crystal, space group, case, functional, remark, substitutional energy [eV]
monoclinic NbTlOF4, "C2, No. 5", "germanium atom occupying a niobium lattice site, 1 in 4", hybrid DFT (HSE06), doubtful: it includes the strain energy of another functional's geometry, 6.54
cubic AlCu2Ti, "Fm-3m, No. 225", "zinc atom occupying an aluminum lattice site, 1 in 8", r²SCAN+SOC, -, 0.44
tetragonal CoFeCaC2, "I-4m2, No. 119", "cadmium atom occupying a calcium lattice site, 1 in 5", TM, doubtful: it includes the strain energy of another functional's geometry, 2.77
triclinic Nb2Cu3O8, "P-1, No. 2", "calcium atom occupying a copper lattice site (site 1 of 2), 1 in 6", BEEF-vdW, not the ground state; doubtful: it includes the strain energy of another functional's geometry, -5.41
chalcopyrite silver indium sulfide, "I-42d, No. 122", "zirconium atom occupying a silver lattice site, 1 in 10", DFT-LDA, doubtful: it includes the strain energy of another functional's geometry, -0.05
hexagonal BaSi4O9, "P-6c2, No. 188", "ruthenium atom occupying a silicon lattice site (4-fold site), 1 in 8", DFT (r2SCAN), -, 7.50
monoclinic In2Ag2GeSe6, "Cc, No. 9", "vanadium atom occupying a germanium lattice site, 1 in 4", DFT (r2SCAN), -, -0.83
tetragonal Al8CoHf2, "P4/mmm, No. 123", "zirconium atom occupying a hafnium lattice site, 1 in 8", hybrid DFT (HSE06), doubtful: it includes the strain energy of another functional's geometry, -0.46
hexagonal AlZnNb4C2, "P-6m2, No. 187", "phosphorus atom occupying a carbon lattice site, 1 in 8", DFT (r2SCAN), -, 1.50
MgYZn, P31m, "Al substituting for Mg, 1 in 9", vdW-DF3-opt2, doubtful: it includes the strain energy of another functional's geometry, -0.57
La3TiPd12, P4/mmm, "Sr substituting for La (site 1 of 2), 1 in 6", DFT (r2SCAN), -, 1.54
WZrPdSe6, -, "antimony atom occupying a selenium lattice site (site 4 of 6) in a sheet, 1 in 18", hybrid DFT (HSE06), doubtful: the cell isn't fully relaxed, 0.62
TiTaIr2, P4/mmm, "Nb substituting for Ta, 1 in 8", hybrid DFT (HSE06), -, 0.04
trigonal Al2TaTi3N2, "P3m1, No. 156", "oxygen atom occupying a nitrogen lattice site (next to 3 Ta and 3 Ti), 1 in 8", DFT (PBEsol), -, -0.52
trigonal CrHf2N3, "P-3m1, No. 164", "aluminum atom occupying a chromium lattice site, 1 in 8", DFT (r2SCAN), -, -0.42
tetragonal Zn2Ni9Ta, "P4/mmm, No. 123", "magnesium atom occupying a zinc lattice site, 1 in 8", DFT (r2SCAN), doubtful: it includes the strain energy of another functional's geometry, 0.25